ωB97M-V without VV10//ωB97X-D3(BJ) gives gaseous WH2 (name: tungsten dihydride) (remark: not checked against measurements) a static electronic polarizability (α_xx + α_yy + α_zz)/3 of 8.40 Å3.
ωB97M-V without VV10//ωB97X-D3(BJ) gives gaseous RhCp(CO)(NCMe) (name: (acetonitrile)(carbonyl)(cyclopentadienyl)rhodium) (remark: not checked against measurements) a static electronic polarizability (α_xx + α_yy + α_zz)/3 of 20.9 Å3.
ωB97M-V without VV10//ωB97X-D3(BJ) gives gaseous MnCp(OH) (name: (cyclopentadienyl)(hydroxo)manganese) (remark: not checked against measurements) a static electronic polarizability (α_xx + α_yy + α_zz)/3 of 12.5 Å3.
ωB97M-V without VV10//ωB97X-D3(BJ) gives gaseous GaCl2(AsH3) (name: (arsine)dichlorogallium) (remark: not checked against measurements) a static electronic polarizability (α_xx + α_yy + α_zz)/3 of 14.7 Å3.
ωB97M-V without VV10//ωB97X-D3(BJ) gives gaseous Mo(CO)(PF3) (name: carbonyl(trifluorophosphine)molybdenum) (remark: not checked against measurements; a ground state's spin is unsure) a static electronic polarizability (α_xx + α_yy + α_zz)/3 of 13.4 Å3.
ωB97M-V without VV10//ωB97X-D3(BJ) predicts that gaseous BMe2Et (name: ethyldimethylborane) (remark: not checked against measurements) has a static electronic polarizability (α_xx + α_yy + α_zz)/3 of 9.87 Å3.
ωB97M-V without VV10//ωB97X-D3(BJ) predicts that gaseous SnF2Br2 (name: dibromodifluorotin) (remark: not checked against measurements) has a static electronic polarizability (α_xx + α_yy + α_zz)/3 of 11.6 Å3.
ωB97M-V without VV10//ωB97X-D3(BJ) predicts that gaseous InCl(NH2) (name: amidochloroindium) (remark: not checked against measurements) has a static electronic polarizability (α_xx + α_yy + α_zz)/3 of 10.2 Å3.
ωB97M-V without VV10//ωB97X-D3(BJ) predicts that gaseous MoF2Cl4 (name: tetrachlorodifluoromolybdenum) (remark: not checked against measurements) has a static electronic polarizability (α_xx + α_yy + α_zz)/3 of 17.6 Å3.
ωB97M-V without VV10//ωB97X-D3(BJ) gives gaseous Si(OMe)2(OEt) (name: ethoxodimethoxosilicon) (remark: not checked against measurements) a static electronic polarizability (α_xx + α_yy + α_zz)/3 of 13.9 Å3.
ωB97M-V without VV10//ωB97X-D3(BJ) predicts that gaseous HfHF3 (name: trifluorohydridohafnium) (remark: not checked against measurements) has a static electronic polarizability (α_xx + α_yy + α_zz)/3 of 5.67 Å3.
ωB97M-V without VV10//ωB97X-D3(BJ) gives gaseous InMe2(NSi2H6) (name: (disilylamido)dimethylindium) (remark: not checked against measurements) a static electronic polarizability (α_xx + α_yy + α_zz)/3 of 18.0 Å3.
ωB97M-V without VV10//ωB97X-D3(BJ) gives gaseous MgCl (name: magnesium monochloride) (remark: not checked against measurements) a static electronic polarizability (α_xx + α_yy + α_zz)/3 of 9.23 Å3.
ωB97M-V without VV10//ωB97X-D3(BJ) gives gaseous TaF4(NH2) (name: amidotetrafluorotantalum) (remark: not checked against measurements) a static electronic polarizability (α_xx + α_yy + α_zz)/3 of 7.34 Å3.